CdSn4Se5 (I4/m), -0.75% biaxial strain in the (001) plane by r²SCAN (remark: doubtful: the cells may differ in a second way, such as a distortion that only some of them made, so their differences needn't come from the stated change) => total energy per atom referenced to zero strain -0.434 meV per atom, mean in-plane stress (negative in compression) -0.990 GPa
chalcopyrite-type SnZnSb$_2$, under biaxial strain of -3% in the (110) plane, other dimensions fixed by r²SCAN => computed E$_{gap}$ 0.28 eV [lab value: unstrained SnZnSb2 (chalcopyrite, I-42d): band gap = 0.4 eV]